When Si2SbAs3O14 (P3) is calculated with GGA-PBEsol (remark: doubtful: the cell and its end members may not have kept one structure), the mixing energy relative to SiSb2O7 and SiAs2O7 in the P63/m structure is 9.892 meV atom⁻¹.